Calculated properties

rMGGAC run on monoclinic Mg₂HfO₄ [No. 12] finished: computed smallest direct gap = 4.734 eV
mBEEF run on monoclinic Cs₂Ge₃Te₅ [No. 12] finished: computed gap between filled and empty levels = 0.088 eV
SG4 run on ScHf3N2 [P-3m1], neutral Sc-on-Hf antisite, 36-atom cell finished: density of states within about 0.4 eV of the Fermi level = 0.716 states/eV per atom
r2SCAN meta-GGA run on monoclinic TiSi₂ [No. 15], Nb on the Ti site (Nb(Ti)), 1 of 10 replaced finished: density of states within about 0.4 eV of the Fermi level = 0.287 states/eV per atom
HSE06 hybrid DFT run on Mn3Sb, (111) film, about 9 Å thick, with Rh for the outermost Mn (remark: doubtful) finished: work function = 4.63 eV
PET-OMat-S (machine-learned potential) run on tetragonal TaIrNiZn [No. 119] finished: bulk modulus = 220 GPa
r2SCAN0 run on trigonal Ta₆NbVC₄ [No. 156], neutral C vacancy (Vac(C)) (site 2 of 4), 48 atoms/cell (remark: doubtful: the moment doesn't fit the electron count, so bands are partly filled on this k-mesh) finished: computed gap between filled and empty levels = 0.000 eV, net spin moment of the cell = 3.111 μB, largest spin moment on one atom = 1.174 μB
r2SCAN meta-GGA run on tetragonal YSc₂ZrSb₂ [No. 107], W on the Zr site (W(Zr)), 1 of 5 replaced finished: density of states within about 0.4 eV of the Fermi level = 0.882 states/eV per atom
r2SCAN meta-GGA run on trigonal In₃AlAs₂Sb₂ [No. 156], (11-20) slab, film 4.4 angstroms in thickness finished: surface energy = 0.35 J/m²
MS-PBEl run on hexagonal TiNb₂N₃ [No. 187] finished: density of states within about 0.4 eV of the Fermi level = 0.436 states/eV per atom
SCAN run on monoclinic LaAlTa₂O₈ [No. 8], neutral Ta vacancy (V(Ta)) (site 2 of 2), 48-atom supercell, elemental reference states (remark: doubtful: it includes the strain energy of another functional's geometry) finished: formation energy = 14.52 eV
GGA-PBEsol run on D019 PuGa₃ (remark: not the ground state) finished: lattice constant a = 6.129 Å, lattice constant c = 4.548 Å; vs experiment: a = 6.3, c = 4.54 Å (Ni3Sn type)
r2SCAN+SOC run on trigonal Nb₂C [No. 164], Mg on the Nb site (Mg(Nb)), 1 of 18 replaced finished: density of states within about 0.4 eV of the Fermi level = 0.427 states/eV per atom
HSE06 hybrid DFT run on rhombohedral ordered In₀.₄Al₀.₆P [No. 160], (11-20) slab, film 4.0 angstroms in thickness finished: electron affinity = 3.46 eV
PET-OMat-S (machine-learned potential) run on A15 Nb₃Sn, Si on the Sn site (Si(Sn)), 1 of 8 replaced finished: substitution energy = -0.67 eV
GGA-PBEsol run on tetragonal Ba₃Ca₄ [No. 139] finished: density of states within about 0.2 eV of the Fermi level = 1.399 states/eV per atom
TM run on vacancy-ordered double perovskite Rb₂PdI₆, Cs on the Rb site (Cs(Rb)), 1 of 8 replaced (remark: doubtful: it includes the strain energy of another functional's geometry) finished: substitution energy = -0.25 eV
GGA-PBEsol run on AgCu7 [Cmmm], neutral Cu vacancy (site 3 of 3), 32-atom cell, Cu-rich finished: formation energy = 1.08 eV
r2SCAN-L run on monoclinic YNiZn₃ [No. 11] finished: density of states within about 0.2 eV of the Fermi level = 0.631 states/eV per atom
HSE06 hybrid DFT run on C15 NbCr2 [Fd-3m], Sn substituting for Cr, 1 in 16 finished: substitution energy = -0.88 eV
r2SCAN+rVV10 run on LiNbFeSn [F-43m], Co substituting for Fe, 1 in 8 (remark: doubtful) finished: net spin moment of the cell = 0.333 μB, largest spin moment on one atom = 1.424 μB
DFT-LDA run on cubic Na₂LiCoH₆ [No. 225], (110) slab, film 7.4 angstroms in thickness (remark: doubtful: it includes the strain energy of another functional's geometry) finished: surface energy = 0.76 J/m²
rMS-RPBEl run on high-pressure cubic PdF₂, In on the Pd site (In(Pd)), 1 of 8 replaced finished: density of states within about 0.4 eV of the Fermi level = 0.606 states/eV per atom
r2SCAN meta-GGA run on tetragonal PtAgCu₂ [No. 139] finished: volume = 13.8 Å³ per atom
GGA-PBEsol run on tetragonal Cs₂UO₄ [No. 139], (100) slab, film 4.4 angstroms in thickness finished: electron affinity = 1.85 eV
HLE17 run on InGaS3 [Cmc21], sheet, 1 layer finished: electron affinity = 5.90 eV
HSE06 hybrid DFT run on kotoite-type Co₃B₂O₆, Fe on the Co site (Fe(Co)) (site 1 of 2), 1 of 12 replaced (remark: not the ground state) finished: lattice constant a = 4.529 Å, lattice constant b = 5.498 Å, lattice constant c = 8.432 Å, mean distance from the doped site to its 6 nearest neighbours = 2.137 Å, change in volume per atom = 0.437 %
HISS run on rhombohedral Y₂PtTe [No. 166], (10-10) slab, film 10.6 angstroms in thickness (remark: doubtful: it includes the strain energy of another functional's geometry) finished: surface energy = 1.09 J/m²
HSE06 hybrid DFT run on cubic Ca2Sn [Fm-3m], (111) surface, 8.6 Å film finished: electron affinity = 1.94 eV
GGA-PBEsol run on triclinic InAuAs₂ [No. 2] finished: lattice constant a = 3.694 Å, lattice constant b = 4.241 Å, lattice constant c = 6.050 Å, density = 8.886 g/cm³, mean distance to the nearest neighbour = 2.586 Å, mean distance from Au to its 6 nearest neighbours = 2.718 Å
r2SCAN-L run on Ca2Ni4AlGa3 [C222] (remark: doubtful: it includes the strain energy of another functional's geometry) finished: energy of mixing from CaNi2Ga2 and CaNi2Al2 in the I4/mmm structure = 1.523 meV/atom
r2SCAN+rVV10 run on tetragonal BaLaNiRuO₆ [No. 82], (100) slab, film 8.3 angstroms in thickness finished: electron affinity = 4.63 eV